[HSE06 hybrid DFT] C dangling bond (backed by three Si, a C adatom over a second-layer C) near the interface of SiO2 on the polar faces of 4H-SiC (model 2), d = 0.4 Å into a-SiO₂ from interface 1, 4H-SiC(0001) Si face / a-SiO₂ (remark: one site in one model; shallow levels aren't counted): lowest-formation-energy charge state with the Fermi level at the valence band edge of 4H-SiC = 1 e, thermodynamically stable charge state with the Fermi level at the 4H-SiC CBM = 0.00 e